Relaxed structures from a DFT study of HBr adsorbed on bare Ge(111), with adatoms and rest atoms (2×2)

They can include metastable forms and reference structures, such as a clean host or a free molecule. Learned potentials proposed many of the starting structures, and made any amorphous part.

A slab (BrGe75H13), relaxed in r2SCAN+rVV10 with the first 36 atoms held:
89
Lattice="13.8561 0 0 -6.928 11.9997 0 0 0 27" pbc="T T F"
H 0.021 0.011 5.003
H 6.934 0.01 5
H 3.463 1.998 5.003
H 10.391 2.024 5.003
H 0.006 4.01 5
H 6.949 4.011 5.003
H 3.463 6.024 5.003
H 10.391 5.998 5.003
H 0.021 8.011 5.003
H 6.934 8.01 5
H -3.465 10.024 5.003
H 3.463 9.998 5.003
Ge 0 0 6.544
Ge 6.928 0 6.544
Ge 3.464 2 6.544
Ge 10.392 2 6.544
Ge 0 4 6.544
Ge 6.928 4 6.544
Ge -3.464 6 6.544
Ge 3.464 6 6.544
Ge 0 8 6.544
Ge 6.928 8 6.544
Ge -3.464 10 6.544
Ge 3.464 10 6.544
Ge 4.619 0 7.36
Ge 11.547 0 7.36
Ge 1.155 2 7.36
Ge 8.083 2 7.36
Ge -2.309 4 7.36
Ge 4.619 4 7.36
Ge 1.155 6 7.36
Ge 8.083 6 7.36
Ge -2.309 8 7.36
Ge 4.619 8 7.36
Ge -5.773 10 7.36
Ge 1.155 10 7.36
Ge 4.702 0.005 9.796
Ge 11.548 0.004 9.838
Ge 8.046 1.935 9.795
Ge 1.12 2.071 9.795
Ge -2.23 4.006 9.793
Ge 4.625 4.006 9.838
Ge 1.119 5.937 9.793
Ge 8.047 6.073 9.796
Ge -2.308 8.01 9.835
Ge 4.701 8.005 9.796
Ge 8.045 9.933 9.796
Ge 1.119 10.073 9.796
Ge 2.312 0 10.239
Ge 9.238 4.001 10.241
Ge 2.312 8.003 10.241
Ge 9.257 0.004 10.733
Ge 5.767 2.019 10.732
Ge 12.695 1.99 10.722
Ge 2.331 4.004 10.723
Ge -1.163 6.022 10.713
Ge 5.768 5.991 10.733
Ge -4.598 8.002 10.733
Ge -1.159 9.989 10.733
Ge 5.766 10.019 10.732
Ge 2.324 0.02 12.623
Ge 9.242 4.026 12.623
Ge 2.324 8.031 12.623
Ge 9.077 0.013 13.235
Ge 5.872 1.868 13.234
Ge -1.086 2.125 13.223
Ge 2.183 4.018 13.223
Ge -1.076 5.893 13.201
Ge 5.864 6.152 13.236
Ge 9.077 8.014 13.236
Ge 5.864 9.863 13.234
Ge -1.066 10.152 13.236
Ge 0.114 0.002 13.773
Ge 3.428 1.92 13.779
Ge 10.334 2.105 13.777
Ge 7.04 4.011 13.778
Ge 10.35 5.928 13.779
Ge 3.42 6.113 13.777
Ge 0.11 8.011 13.773
Ge 3.421 9.926 13.784
Ge -3.51 10.099 13.771
Ge 0.005 4.008 14.378
Ge 6.934 0.007 14.489
Ge 6.934 8.007 14.489
Ge 2.316 0.006 15.208
Ge 9.256 4.023 15.212
Ge 2.296 8.004 15.213
H -0.573 5.014 16.197
Br -1.144 5.999 17.174

A slab (BrGe75H13), relaxed in r2SCAN+rVV10 with the first 36 atoms held:
89
Lattice="13.8561 0 0 -6.928 11.9997 0 0 0 27" pbc="T T F"
H 0.021 0.011 5.003
H 6.934 0.01 5
H 3.463 1.998 5.003
H 10.391 2.024 5.003
H 0.006 4.01 5
H 6.949 4.011 5.003
H 3.463 6.024 5.003
H 10.391 5.998 5.003
H 0.021 8.011 5.003
H 6.934 8.01 5
H -3.465 10.024 5.003
H 3.463 9.998 5.003
Ge 0 0 6.544
Ge 6.928 0 6.544
Ge 3.464 2 6.544
Ge 10.392 2 6.544
Ge 0 4 6.544
Ge 6.928 4 6.544
Ge -3.464 6 6.544
Ge 3.464 6 6.544
Ge 0 8 6.544
Ge 6.928 8 6.544
Ge -3.464 10 6.544
Ge 3.464 10 6.544
Ge 4.619 0 7.36
Ge 11.547 0 7.36
Ge 1.155 2 7.36
Ge 8.083 2 7.36
Ge -2.309 4 7.36
Ge 4.619 4 7.36
Ge 1.155 6 7.36
Ge 8.083 6 7.36
Ge -2.309 8 7.36
Ge 4.619 8 7.36
Ge -5.773 10 7.36
Ge 1.155 10 7.36
Ge 8.052 1.927 9.802
Ge 1.13 2.072 9.8
Ge -2.234 4.014 9.8
Ge 4.635 4.009 9.836
Ge 1.132 5.961 9.781
Ge 8.035 6.074 9.802
Ge -2.309 8.018 9.836
Ge 4.687 8.005 9.782
Ge 8.035 9.936 9.802
Ge 1.125 10.062 9.782
Ge -2.221 11.995 9.802
Ge 4.611 11.987 9.835
Ge 9.232 4.004 10.243
Ge -4.612 11.997 10.243
Ge 2.317 8.012 10.261
Ge 5.768 2.017 10.73
Ge 12.689 1.978 10.686
Ge 2.339 4.02 10.706
Ge -1.152 6.035 10.706
Ge 5.756 6 10.747
Ge -4.601 8.003 10.73
Ge -1.146 9.985 10.747
Ge 5.758 10.008 10.748
Ge 2.325 11.99 10.748
Ge 9.225 4.007 12.631
Ge 2.319 8.016 12.587
Ge -4.606 11.992 12.631
Ge 5.876 1.855 13.234
Ge -1.15 2.007 13.176
Ge 2.321 4.041 13.204
Ge -1.124 6.03 13.204
Ge 9.061 8.016 13.234
Ge 5.833 6.156 13.257
Ge 5.818 9.839 13.258
Ge -1.049 10.13 13.257
Ge 2.149 11.958 13.258
Ge 3.435 1.889 13.796
Ge 10.291 2.079 13.795
Ge 7.017 4.012 13.775
Ge 10.311 5.919 13.796
Ge -3.497 10.082 13.774
Ge -6.809 11.952 13.795
Ge 0.003 4.004 13.933
Ge 3.392 6.206 13.865
Ge 0.215 8.04 13.865
Ge 3.374 9.843 13.855
Ge 6.929 0.001 14.498
Ge 6.929 8.001 14.498
Ge 9.221 4.005 15.226
Ge -4.606 11.988 15.226
Ge 2.321 8.019 15.437
H -0.007 3.987 15.471
Br 2.306 7.995 17.791

A slab (BrGe75H13), relaxed in r2SCAN+rVV10 with the first 36 atoms held:
89
Lattice="13.8561 0 0 -6.928 11.9997 0 0 0 27" pbc="T T F"
H 0.021 0.011 5.003
H 6.934 0.01 5
H 3.463 1.998 5.003
H 10.391 2.024 5.003
H 0.006 4.01 5
H 6.949 4.011 5.003
H 3.463 6.024 5.003
H 10.391 5.998 5.003
H 0.021 8.011 5.003
H 6.934 8.01 5
H -3.465 10.024 5.003
H 3.463 9.998 5.003
Ge 0 0 6.544
Ge 6.928 0 6.544
Ge 3.464 2 6.544
Ge 10.392 2 6.544
Ge 0 4 6.544
Ge 6.928 4 6.544
Ge -3.464 6 6.544
Ge 3.464 6 6.544
Ge 0 8 6.544
Ge 6.928 8 6.544
Ge -3.464 10 6.544
Ge 3.464 10 6.544
Ge 4.619 0 7.36
Ge 11.547 0 7.36
Ge 1.155 2 7.36
Ge 8.083 2 7.36
Ge -2.309 4 7.36
Ge 4.619 4 7.36
Ge 1.155 6 7.36
Ge 8.083 6 7.36
Ge -2.309 8 7.36
Ge 4.619 8 7.36
Ge -5.773 10 7.36
Ge 1.155 10 7.36
Ge 4.688 0.006 9.782
Ge 11.547 0.019 9.835
Ge 8.036 1.938 9.802
Ge 1.125 2.062 9.782
Ge -2.22 3.996 9.802
Ge 4.612 3.988 9.836
Ge 1.125 5.928 9.802
Ge 8.058 6.073 9.799
Ge -2.292 8.009 9.835
Ge 4.695 8.015 9.799
Ge 8.061 9.961 9.781
Ge 1.107 10.075 9.802
Ge 9.245 3.999 10.242
Ge 2.305 8.006 10.243
Ge 2.317 0.012 10.261
Ge 9.255 0.004 10.73
Ge -1.145 1.985 10.747
Ge 5.758 2.009 10.748
Ge 2.325 3.991 10.748
Ge -1.159 6.017 10.73
Ge 5.762 5.979 10.689
Ge -4.588 8.019 10.704
Ge -1.172 10 10.747
Ge 5.775 10.036 10.704
Ge 2.319 0.016 12.587
Ge 9.247 3.988 12.63
Ge 2.295 8.002 12.631
Ge 9.061 0.014 13.234
Ge -1.052 5.854 13.234
Ge 5.777 6.007 13.179
Ge -4.608 8.039 13.201
Ge 5.802 10.029 13.201
Ge 5.817 1.839 13.259
Ge -1.05 2.13 13.257
Ge 2.148 3.957 13.259
Ge -1.094 10.155 13.257
Ge 10.358 2.081 13.774
Ge 7.047 3.951 13.796
Ge 10.362 5.886 13.793
Ge 3.362 6.078 13.797
Ge 0.088 8.011 13.776
Ge 3.381 9.916 13.795
Ge 0.212 0.04 13.863
Ge 3.373 1.842 13.857
Ge 6.931 8.004 13.933
Ge -3.536 10.203 13.863
Ge 6.929 -0.001 14.497
Ge 0 4 14.498
Ge 9.251 3.989 15.226
Ge 2.294 8.005 15.227
Ge 2.319 0.017 15.434
H 6.926 7.997 15.471
Br 2.311 0.001 17.788
